Q: What does r²SCAN+rVV10//rev-vdW-DF2 give for CH3CHOH adsorbed on Mo(110) precovered with 2.3 acac per nm² (1.75 nm² cell, acac: acetylacetonate) (remark: the same calculation in rev-vdW-DF2 missed its lab check on clean surfaces; the layer has a lower arrangement that the search missed)?
A: The reaction energy to form it from the gases CH4, H2O and H2 is 1.29 eV.

Q: What does PBEsol on HSE06 geometries give for an O vacancy with added 2 F (charge 0; 0.7 Å into the amorphous In3GaZn2O8 from the interface; nearest its centre are F at 1.2 Å, F at 1.2 Å and Al at 1.5 Å) in a stack of Al2O3 on In3GaZn2O8 (both amorphous) (remark: atoms' shifts narrowly missed their lab check; one small model of the interface)?
A: The initial-state contribution to the defect-induced O 1s binding-energy shift of an atom 3.5 Å from the defect's center is 0.05 eV, the defect-induced ΔEB(Zn 2p) (initial state, one atom 3.7 Å from the defect center, lower of 2 distinct values there) is -0.05 eV, the defect-induced Zn 2p BE shift without final-state effects (one atom 3.7 Å from the defect center, higher signed value of the 2 site types there) is 0.04 eV, the initial-state contribution to the defect-induced O 1s binding-energy shift of an atom 3.7 Å from the defect's center is -0.31 eV, the initial-state contribution to the defect-induced In 3d binding-energy shift of an atom 3.8 Å from the defect's center is -0.09 eV and the initial-state contribution to the defect-induced O 1s binding-energy shift of an atom 4.1 Å from the defect's center is 0.00 eV.

Q: What does LAK on r²SCAN geometries give for a Ga atom (neighbours O at 1.79, 1.90, 1.90 and 1.94 Å; nearest metal Ga at 3.09 Å; 4.75 Å from the defect) at an O vacancy (charge +1; the missing O was bonded to 2 Ga and 1 Zn; nearest metals Ga at 1.7 Å, Ga at 1.7 Å, Zn at 2.1 Å, Zn at 3.6 Å and Zn at 3.8 Å) in amorphous Ga-Zn-O with Ga:Zn = 2:1 (remark: not checked against measurements; a learned potential made the glass; the isotropic part lacks core polarization; this form is never the stable one in HSE06)?
A: The isotropic component of the ⁶⁹Ga hyperfine coupling tensor is 24.0 MHz, the gallium-69 principal hyperfine value of least magnitude is 22.3 MHz, the principal ⁶⁹Ga HFCC (middle in magnitude) is 22.5 MHz and the ⁶⁹Ga hyperfine principal value (largest in magnitude) is 27.0 MHz.

Q: What does r²SCAN+rVV10//rev-vdW-DF2 give for H2* + F* → HF* + H* on Al/Rh-terminated RhAl(110) with a F precoverage of 9.9 per nm² (surface cell area 1.01 nm²) (remark: the same calculation in rev-vdW-DF2 missed its lab check on clean surfaces' barriers; the surface itself rearranges; it may split as it lands; the layer rearranges into a lower form than its reference; the layer has a lower arrangement that the search missed; the barrier may be too high, as the path starts above the reactants' lowest state; the search may have missed a lower arrangement of the layer; may include a further rebuilding of the surface; only an estimate, as no saddle converged)?
A: The Ea relative to separately adsorbed reactants is 1.54 eV.

Task: estimate the r²SCAN-D4//ωB97X-D3(BJ) result for the gas-phase oxidative addition Rh(MeCp) + CH4 → RhH(MeCp)(CH3) (remark: the same calculation in ωB97M-V missed its lab check on transition metals' reaction enthalpies).
Answer: ΔH_rxn at 298 K -99.5 kJ mol⁻¹

Task: estimate the r²SCAN+rVV10 with HSE06 band edges result for a K interstitial defect (K_i) in 1T-HfS2 [P-3m1] (at the chemical-potential limit giving the lowest formation energy, Δμ(K) = -1.95 eV (elemental reference)) (remark: a lower state may be missing; not converged with the cell's size; not checked against measurements).
Answer: formation energy at the VBM for charge state +1 -0.06 eV and E_form (EF at midgap) 0.86 eV

Q: What does PBEsol on r²SCAN geometries give for an O vacancy (3.9 Å into the monoclinic HfO2(010) from the electrode's outer plane; nearest its centre are O at 2.0 Å, O at 2.2 Å and Hf at 2.2 Å) in a stack of monoclinic HfO2(010) between W(110) electrodes with 5.6 more O per nm² (remark: atoms' shifts narrowly missed their lab check; one small model of the interface; includes a wider rearrangement of the stack)?
A: The initial-state contribution to the defect-induced O 1s binding-energy shift of an atom 2.7 Å from the defect's center is 0.04 eV, the initial-state contribution to the defect-induced Hf 4f binding-energy shift of an atom 2.8 Å from the defect's center is -0.72 eV, the initial-state contribution to the defect-induced O 1s binding-energy shift of an atom 2.9 Å from the defect's center is -0.09 eV, the defect-induced initial-state O 1s binding-energy shift averaged over 2 atoms 3.0 Å from the defect center is 0.04 eV, the defect-induced ΔEB(O 1s) (initial state, one atom 3.2 Å from the defect center, lower of 2 distinct values there) is -0.70 eV and the defect-induced O 1s BE shift without final-state effects (one atom 3.2 Å from the defect center, higher signed value of the 2 site types there) is -0.35 eV.

Task: estimate the r²SCAN+rVV10 result for a 5-atom Zn cluster on α-cristobalite SiO2(101) with 2.4 OSiMe3 and 2.4 OH per nm² (lowest form found, unreacted with the surface) (remark: this method missed its lab check; an atom lies within the surface).
Answer: energy per atom relative to the bulk metal 1.21 eV, binding energy per atom relative to free atoms (positive = bound) 0.48 eV and energy to split into supported clusters of 3 and 2 atoms 0.92 eV

Q: What does r²SCAN molecular dynamics give for the recoil ejection of SiH from the surface of 4H-polytype SiC(0001) with a full layer of H, one on each top Si atom (kick 25° from the outward normal at a random open azimuth to the group SiH as a whole, which has 3 Si-C bonds to the surface and whose Si lies 1.49 Å below the highest atom, 0.98 nm² cell at 0 K) (remark: not checked against measurements)?
A: The recoil energy threshold is 14.5 eV and the ratio of threshold recoil energy to frozen-atom removal energy is 1.41.

Q: What does r²SCAN+rVV10 give for EtOH adsorbed on hydroxylated tetragonal SrTiO3(001), SrO-ended, with 3.3 OH that bridge two Sr and 3.3 lattice OH per nm² (associative (non-dissociative) adsorption at 0.83 nm⁻²) (remark: the real surface's reconstruction is left out; the surface is metastable, as it has a lower form; at best metastable, as a reacted form is lower in r2SCAN+rVV10)?
A: The slab deformation energy is 0.22 eV, the adsorbate preparation energy is 0.06 eV, the interaction energy of the deformed adsorbate and surface is -1.41 eV and the Ec^nl contribution to E_ads is -0.26 eV.

Q: What does transition-state theory on PBEsol give for a lone Sb adatom on stepped Pd(111) at the B step (triangular microfacet) (remark: the same calculation in r2SCAN+rVV10 missed its lab check on barriers; the program warned about an electronic state)?
A: The interlayer mass-transport rate per path, hopping mechanism, downward, at 25 °C is 0.037 s⁻¹, the interlayer mass-transport rate per path, hopping mechanism, downward, at 100 °C is 22 s⁻¹, the interlayer mass-transport rate per path, hopping mechanism, downward, at 250 °C is 31000 s⁻¹ and the interlayer mass-transport rate per path, hopping mechanism, downward, at 400 °C is 1.7e+06 s⁻¹.

Q: What does LAK on r²SCAN geometries give for a Ga atom (bonded to 4 O; 3.98 Å from the defect) at interstitial H (charge -1; as a hydroxyl; nearest metals Zn at 2.5 Å, In at 2.6 Å, In at 2.7 Å, In at 2.7 Å and In at 2.7 Å) in melt-quenched amorphous InGaZnO4 (quench rate 3 K/ps) (remark: such values missed their lab check; a learned potential made the glass; metals trap two of the electrons, and in HSE06 such forms are almost never as stable as charge +1; includes a lasting rearrangement of the glass)?
A: The ⁷¹Ga quadrupole coupling C_Q (eQV_zz/h) is 8.7 MHz.

Q: What does detailed balance with unit sticking on optB88-vdW//rev-vdW-DF2 give for PH3 on Si-terminated Mo5Si3(110) (remark: the same calculation in rev-vdW-DF2 missed its lab check on binding energies)?
A: The base-10 logarithm of the desorption rate constant in s⁻¹ at 200 °C is 3.3, the base-10 logarithm of the desorption rate constant in s⁻¹ at 300 °C is 5.6 and the base-10 logarithm of the desorption rate constant in s⁻¹ at 400 °C is 7.1.

Task: estimate the r²SCAN+rVV10 result for a surface O atom (bonded to H and 5 Mg; donating 2 H bonds to O; level with the adsorbate-free surface's top heavy atom) beside reacted hexafluoroacetylacetone (enol) (split into C5HF6O2 (on Mg) and H (on O)) on clean MgO(100) (θ = 0.71 nm⁻²) (remark: other products may be lower).
Answer: bond length d(O-H) 0.98 Å, smallest bond length d(O–Mg) 2.19 Å, max. O-Mg bond distance 2.25 Å and r(H···O) of the shortest donated H-bond 1.95 Å

Task: estimate the r²SCAN on PBEsol geometries result for randomly placed Ga atoms on Si sites in TiSi2 [Fddd] (11.9 per 100 lattice sites, or 18% of the Si sites).
Answer: density of states at the Fermi level 0.45 states/(eV atom)

Task: estimate the ωB97M-V/SMD//B3LYP-D4 result for the aqueous cleavage of the Sn-O bond of Sn(OH)3-OSn(OH)2CH3 (a cluster model of a tin-oxo resist) by H2O2 (keeping its O-O bond) (3 additional explicit water molecules, 1 M etchant, pathway in which the metal first binds the incoming group) (remark: this method missed its lab check; in ωB97M-V/SMD it lies below a neighboring minimum, so is no barrier from that side; includes the metal's uptake of water; the metal may hold too few waters; forms with a further bridge, which can be much lower, were left out).
Answer: G(TS2) − G(separated reactants) for H transfer at 25 °C -46.9 kJ mol⁻¹

Task: estimate the HSE06 result for Al on Y's site next to N on O's site in cubic Y2O3 [Ia-3] (charge 0, spin 1/2, on the Y site with 6 O at a mean 2.28 Å, about C1 symmetry, nucleus: Y with 5 O at 2.17 to 2.36 Å and 1 N at 2.56 Å, 2.56 Å from the atom with the most spin).
Answer: integrated spin magnetization in the atom's Voronoi volume 0.022 electrons, s-projected spin magnetization within the atom's PAW sphere 0.002 electrons, Np↑ − Np↓ in the atom's PAW sphere 0.017 electrons, d contribution to the site's PAW-sphere spin magnetisation 0.015 electrons and f-orbital spin population in the atom's PAW sphere 0.005 electrons

Q: What does LAK on r²SCAN geometries give for an O atom (bonded to 1 Ga and 3 Zn at 1.88 to 2.02 Å) in amorphous Ga-Zn-O with Ga:Zn = 1:5 (undefected host, quenched structure no. 7) (remark: such values missed their lab check; a learned potential made the glass)?
A: The ¹⁷O quadrupolar coupling constant C_Q is -3.20 MHz.

Q: What does DD-PBE0 on HSE06 geometries give for Si on B's site next to a vacancy of N in BN [F-43m] (charge 0, spin 1, about C3v symmetry, nucleus: B with 4 N at 1.55 to 1.57 Å, 4.22 Å from the atom with the most spin, mean of 6 alike)?
A: The ¹¹B Fermi contact term A_iso is 6.09 MHz, the axial part b of the boron-11 hyperfine tensor (where A∥ = a + 2b) is 1.02 MHz, the ¹¹B quadrupolar coupling constant CQ is -0.08 MHz and the integrated spin magnetization in the atom's Voronoi volume is 0.014 electrons.

Task: estimate the ωB97X-D3(BJ) result for the gas-phase protolysis Ir(acac)(cod) + CH3CH(CH3)OH → Ir(CH3CH(CH3)O)(cod) + Hacac (Hacac: acetylacetone (enol), acac: acetylacetonate, cod: 1,5-cyclooctadiene).
Answer: 298 K reaction entropy at 1 bar 6.4 J/(mol K) and vibrational zero-point term in ΔrH -3.4 kJ mol⁻¹

Task: estimate the r2SCAN result for a free-standing 0.59 nm diameter [100] nanowire of cubic OsAl [Pm-3m] (6 atoms per unit cell, composition Al3Os3) (remark: this method missed its lab check on elements' work functions; magnetic here, unlike the bulk, perhaps spuriously).
Answer: workfunction ϕ 4.24 eV

Task: estimate the RPBE result for Ru adatom on Ru(1 ML)/W(110), pseudomorphic (remark: not checked against measurements; a lower route may have been missed; it may sink or react before it hops; the clean slab's structure differs between functionals; the added element's arrangement is assumed).
Answer: hopping diffusion barrier along the second easiest direction 1.120 eV and energy barrier for the exchange mechanism with a surface atom 0.292 eV

Q: What does G0W0@ωB97X-D3(BJ)//ωB97X-D3(BJ) give for gaseous Fe(C4H6)(CO)3 (name: (butadiene)tricarbonyliron) (remark: not checked against measurements)?
A: The vertical ionization energy from occupied level 13 (counted from the HOMO, degenerate levels as one) is 15.6 eV, the vertical ionization energy from occupied level 14 (counted from the HOMO, degenerate levels as one) is 15.9 eV, the vertical ionization energy from occupied level 15 (counted from the HOMO, degenerate levels as one) is 16.4 eV, the vertical ionization energy from occupied level 16 (counted from the HOMO, degenerate levels as one) is 17.2 eV, the vertical ionization energy from occupied level 17 (counted from the HOMO, degenerate levels as one) is 18.0 eV and the vertical ionization energy from occupied level 18 (counted from the HOMO, degenerate levels as one) is 18.7 eV.

Q: What does BEEF-vdW on rev-vdW-DF2 geometries give for an ordered monolayer of the carboxylic acid C3H6O2 (R-COOH → RCOO* + H*, R = ethyl, H* on a surface anion) on bare wurtzite ZnO(10-10) (1-molecule cell, 2.98 molecules/nm²) (remark: not checked against measurements)?
A: The energy of reaction per attached molecule starting from the unfunctionalised substrate and the gas (negative if downhill) is -2.26 eV.

Q: What does G0W0@r²SCAN + r²SCAN+rVV10 relaxation energies give for Rh substituting for Ge (Rh_Ge) in triclinic Ge4SeS3 [P-1] (ordered alloy, 2i site coordinated by 2 S and 1 Se, mean distance 2.48 Å) (remark: less sure for a partly filled d or f shell; a charge may not be stable; not converged with the cell's size; not checked against measurements)?
A: The trap level Et − Ev (3-/2-) is 1.35 eV.

Q: What does harmonic transition-state theory on rev-vdW-DF2 give for the reaction Ru(chd)(CO)3* + O* → Ru(CO)3* + cyclo[CH(O)CH2CH2CHCHCH]* on Ru(0001) (chd: 1,3-cyclohexadiene) (remark: this method missed its lab check on barriers; a ligand is bound by another atom than usual; only an estimate, as no saddle converged)?
A: The base-10 logarithm of the per-site reverse rate constant in s⁻¹ at 300 °C and unit coverages is -5.9.

Q: What does a mean-field microkinetic model on rev-vdW-DF2 (worse than guessing on published processes) give for thermal ALD of Cu on the Cu(111) surface from alternating pulses of [CuI]3 and Si2H6 (doses: 10 Pa for 2 s then 100 Pa for 10 s, with 5 s purges) (remark: this model missed its lab check; growth may be false or begin too cold, as the functionals may put it too far downhill; no growth of Cu, with solid Si favoured; growth may be false, as a reactant would probably just condense)?
A: The net Cu gain per ALD cycle at a substrate temperature of 100 °C is 0.031 atoms/nm².

Q: What does r²SCAN+rVV10 give for the reaction Ge-O + CH3OH → Ge-OCH3 + H-O of one molecule with one Ge-O bond in glassy GeO2 (one typical scissile bond of 1.74 Å in the bare host, first coordination shell of the Ge to be attacked: 4 O, of the leaving O: 2 Ge subtending 126°) (remark: a learned potential made the glass)?
A: The atoms-in-molecules (AIM) charge on the Ge undergoing attack is 2.50 e and the Bader charge on the leaving O atom is -1.25 e.

Q: What does HSE06 give for a complex of C substituting for O and In substituting for Hf (C_O–In_Hf) in monoclinic HfO2 (charge 0, spin 1/2, on the O site with 3 Hf at a mean 2.08 Å, about C1 symmetry, nucleus: In with 5 O at 2.05 to 2.42 Å and 1 C at 2.10 Å, part of the defect, 2.1 Å from the atom with the most spin) (remark: the isotropic part lacks core polarization)?
A: The A(¹¹⁵In) principal value (smallest in magnitude) is -347 MHz, the ¹¹⁵In A-tensor principal component (middle in magnitude) is -365 MHz and the largest-magnitude principal value of the ¹¹⁵In hyperfine tensor is -371 MHz.

Q: What does TASK give for N-on-O substitutional defect near the amorphous HfO2/amorphous In3GaZn2O8 heterointerface (0.5 Å from interface 1 in a-HfO2, coordinated by 2 Hf, 1 In and 1 Zn) (remark: one site in one model; one charge is only metastable; includes a wider rearrangement of the stack; not converged with the cell's size; the same calculation in HSE06 missed its lab check)?
A: The (+3/+2) charge transition level above the VBM of amorphous In3GaZn2O8 is -0.42 eV.

Task: estimate the rev-vdW-DF2 result for the reaction Mo(CO)2* → Mo(CO)* + CO* on Mo/Si-terminated tetragonal MoSi2(110) (remark: this method puts whole depositions too far uphill).
Answer: ΔEr (each adsorbed species calculated separately) 0.47 eV

Task: estimate the r2SCAN result for a Ga atom (neighbours O at 1.85, 1.90 and 1.92 Å; nearest metal Zn at 2.87 Å; 1.64 Å from the defect) with the most spin in its sphere at an O vacancy (charge +1; the missing O was bonded to 1 Ga and 2 Zn; nearest metals Ga at 1.6 Å, Zn at 1.9 Å, Zn at 2.1 Å, Ga at 2.9 Å and Zn at 3.4 Å) in amorphous Ga-Zn-O with Ga:Zn = 1:2 (remark: not checked against measurements; a learned potential made the glass; this method's Ga and In couplings were 30 to 70% too small in two measured radicals; the isotropic part lacks core polarization; this form is never the stable one in HSE06).
Answer: isotropic component of the ⁶⁹Ga hyperfine coupling tensor 2451 MHz, gallium-69 principal hyperfine value of least magnitude 2376 MHz, principal ⁶⁹Ga HFCC (middle in magnitude) 2377 MHz and ⁶⁹Ga hyperfine principal value (largest in magnitude) 2600 MHz